Simulation summary

MACE-MPA-0 (machine-learned potential) predicts that the (100) surface of monoclinic Pd7Ni5 (C2/m) (film 10.9 angstroms in thickness) has a surface formation energy of 1.64 J/m2.

DFT-PBEsol gives tetragonal Zr2PtGa2 (P4/mbm) an elastic tensor component C33 of 226.7 GPa, an elastic tensor component C44 of 109.8 GPa, a VRH Poisson's ratio of 0.280, a v_L (polycrystal) of 5.139 km s⁻¹, a shear sound speed (polycrystalline) of 2.841 km s⁻¹ and a Debye temperature derived from elastic moduli of 363.3 K.